bond scission of adsorbed AlHCl2 that gives AlCl2* and H* on ruthenium (0001) by harmonic transition-state theory on r2SCAN+rVV10//rev-vdW-DF2 (remark: the same calculation in rev-vdW-DF2 missed its lab check on barriers) -> log10 of the rate constant of the forward reaction in s⁻¹ at 200 °C 12.7, log10 of the rate constant of the forward reaction in s⁻¹ at 300 °C 12.8, log10 of the rate constant of the forward reaction in s⁻¹ at 400 °C 13.0, log10 k_b (s⁻¹ per site, unit coverages) at 300 °C 13.1, log₁₀ of the surface reaction probability per collision from the gas phase at 300 °C 0.0